First-principles data

When Mo2 Se6 Zr1 (P-31c) is calculated with rev-vdW-DF2, the theoretical density is 6.524 g/cc, the average nearest-neighbor distance is 2.587 angstrom, the lattice parameter a is 5.955 angstrom, the unit-cell parameter c is 12.55 angstrom and the mean separation ⟨d⟩ between molybdenum and its 6 closest neighbors is 2.581 angstrom.
When Al6 As4 P1 Sb1 (Cm) is calculated with DFT-PBEsol, the theoretical density is 3.626 g/cc, the average nearest-neighbor distance is 2.440 angstrom, the lattice parameter a is 7.008 angstrom, the unit-cell parameter b is 12.15 angstrom, the unit-cell parameter c is 7.007 angstrom and the lattice angle β of the conventional cell is 109.4 °.